Q: What does r2SCAN+rVV10 give for a 2-atom Cu cluster on Si(100)-(2×1), with one F on each dimer atom (lowest form found, including any reaction with the surface) (remark: this method missed its lab check; an atom lies within the surface; includes the cost of raising sunken adatoms to the surface; it reacts with the surface, and a lower structure may well be missing)?
A: The average adatom–adatom binding energy per atom of the cluster, isolated-adatom reference (positive = attractive) is 0.34 eV.

Task: estimate the RPBE result for a 4-atom Mo cluster on TiN(111), with a full layer of O in the places of the next N, and H on one O in three (putative global minimum, unreacted with the surface) (remark: the same calculation in r2SCAN+rVV10 missed its lab check; rests on an intact structure that is metastable against reacting with the surface; an idealized termination).
Answer: average adatom–adatom binding energy per atom of the cluster, isolated-adatom reference (positive = attractive) 1.60 eV, single-atom removal energy, referenced to an isolated adatom on the surface 2.37 eV, excess energy per atom relative to the bulk metal 2.89 eV, energy released per atom on forming the adsorbed cluster from free gas-phase atoms (positive if exothermic) 2.76 eV and E_2 + E_2 − E$_{N}$ (adsorbed clusters, N the total number of atoms) 2.23 eV

Q: What does DFT (PBEsol) give for 5-atom Ag cluster on α-cristobalite SiO$_{2}$(101) with 4.9 F per 100 Å² (putative global minimum, unreacted with the surface) (remark: the same calculation in r2SCAN+rVV10 missed its lab check)?
A: The average adatom–adatom binding energy per atom of the cluster, isolated-adatom reference (positive = attractive) is 1.44 eV, the single-atom removal energy, referenced to an isolated adatom on the surface is 1.82 eV, the excess energy per atom relative to the bulk metal is 1.60 eV, the energy released per atom on forming the adsorbed cluster from free gas-phase atoms (positive if exothermic) is 1.49 eV and the E_3 + E_2 − E$_{N}$ (adsorbed clusters, N the total number of atoms) is 2.10 eV.

Q: What does HSE06+D3(BJ)//r2SCAN+rVV10 give for tin cluster (n = 2) on a monolayer MoS$_{2}$ support (putative global minimum, unreacted with the surface) (remark: the same calculation in r2SCAN+rVV10 missed its lab check)?
A: The average adatom–adatom binding energy per atom of the cluster, isolated-adatom reference (positive = attractive) is 0.80 eV, the single-atom removal energy, referenced to an isolated adatom on the surface is 1.60 eV and the energy released per atom on forming the adsorbed cluster from free gas-phase atoms (positive if exothermic) is 2.16 eV.

Task: estimate the rev-vdW-DF2 result for Ag_6 on clean α-Al$_{2}$O$_{3}$(0001) (putative global minimum, unreacted with the surface) (remark: the same calculation in r2SCAN+rVV10 missed its lab check; the flat form isn't level).
Answer: average adatom–adatom binding energy per atom of the cluster, isolated-adatom reference (positive = attractive) 1.31 eV, single-atom removal energy, referenced to an isolated adatom on the surface 2.09 eV, excess energy per atom relative to the bulk metal 0.80 eV, energy released per atom on forming the adsorbed cluster from free gas-phase atoms (positive if exothermic) 1.96 eV, E_4 + E_2 − E$_{N}$ (adsorbed clusters, N the total number of atoms) 1.27 eV and E_3 + E_3 − E$_{N}$ (adsorbed clusters, N the total number of atoms) 2.33 eV